1. Mo(N(CH3)2)2(NH3) adsorbed on Mo/N-terminated β-Mo2N(001): RPBE//rev-vdW-DF2 (remark: the same calculation in rev-vdW-DF2 missed its lab check) formation energy (against Mo(s), CH4(g), NH3(g) and H2(g)) 4.20 eV
2. Co(acac) adsorbed on Co/Si-terminated CoSi(100), acac: acetylacetonate: rev-vdW-DF2 (remark: this method missed its lab check) formation energy (against Co(s), CH4(g), H2O(g) and H2(g)) 4.23 eV
3. an interstitial N2 molecule in amorphous In-Ga-Zn oxide (In:Ga:Zn = 10:1:1), at a site beside a void where it rests at charge 0 as an N2 molecule, with N bonded to Zn at 2.47 Å, and N bonded to In at 2.63 Å, Fermi level at the conduction band minimum, against N2 gas: HSE06 (relaxed in HSE06) (remark: a learned potential made the glass; not checked against measurements; without dispersion; one site in one model) formation energy (charge 0) 1.20 eV
4. N on O's site in amorphous In-Ga oxide (In:Ga = 1:1), at an O site originally bonded to Ga at 2.02 Å, In at 2.09 Å, In at 2.17 Å, In at 2.33 Å, Fermi level at the conduction band minimum, against ½N2 and ½O2: HISS (remark: a learned potential made the glass; not checked against measurements, and a related check on crystals missed; a single hole may be bound too weakly; one site in one model) formation energy (charge 0) 4.91 eV
5. substitutional chlorine impurity (Cl_O) in amorphous In-Ga-Zn-O of composition In:Ga:Zn = 1:3:6, averaged across sites, EF at the CBM, relative to half the Cl2 and half the O2 energies: HSE06 (relaxed in HSE06) (remark: a learned potential made the glass; not checked against measurements; some of its traps are shallow in r2SCAN, and may ionise in a larger cell) formation energy (charge -1) 2.48 eV
6. O interstitial in amorphous In-Ga-O (In:Ga = 1:2), site hosting a peroxide anion at net defect charge 0, cation–O distances 1.83 Å (Ga) and 2.26 Å (In) for one atom, 2.14 and 2.45 Å (both In) for the other, electron chemical potential at the CBM, ½O2 reference state: HSE06 (remark: a learned potential made the glass; not checked against measurements, and a related check on crystals missed; one site in one model; includes a lasting rearrangement of the glass) formation energy (charge -2) -1.38 eV
7. NH2 adsorbate on a tetragonal MoSi2(112) slab with Si termination and a pre-existing Si adlayer of 16.9 atoms/nm², lateral cell area: 1.24 nm²: rev-vdW-DF2 (remark: this method missed its lab check on clean surfaces; the surface itself rearranges; the layer rearranges into a lower form than its reference; the layer has a lower arrangement that the search missed) formation energy (against NH3(g) and H2(g)) -1.03 eV, change in adsorption energy from the clean surface (positive if weaker) -0.03 eV
8. interstitial O in amorphous In2O3, at a site where it rests at charge 0 as a peroxide ion, with O bonded to In at 2.17 Å, In at 2.46 Å, In at 2.46 Å, and O bonded to In at 2.12 Å, In at 2.22 Å, Fermi level at the conduction band minimum, against ½O2: HISS (remark: a learned potential made the glass; not checked against measurements, and a related check on crystals missed; one site in one model; includes a lasting rearrangement of the glass) formation energy (charge 0) 0.80 eV, formation energy (charge -2) -0.56 eV
9. adsorption system SiOC(CH3)(CHC(CH3)(O)) on rhodium (111): rev-vdW-DF2 (remark: this method missed its lab check) formation energy (against CH4(g), H2O(g), SiH4(g) and H2(g)) 2.34 eV
10. Ti(NH3)I2 adsorbed on N/Ti-terminated TiN(100): RPBE//rev-vdW-DF2 (remark: the same calculation in rev-vdW-DF2 missed its lab check) formation energy (against Ti(s), HI(g), NH3(g) and H2(g)) -3.19 eV
11. SiClI on the Si-terminated IrSi(011) surface (axes b < a < c): r2SCAN+rVV10//rev-vdW-DF2 (remark: the same calculation in rev-vdW-DF2 missed its lab check) formation energy (against HCl(g), SiH4(g), HI(g) and H2(g)) -3.63 eV
12. Cp adsorbed on Ni(111): rev-vdW-DF2 (remark: this method missed its lab check) formation energy (against CH4(g) and H2(g)) 4.16 eV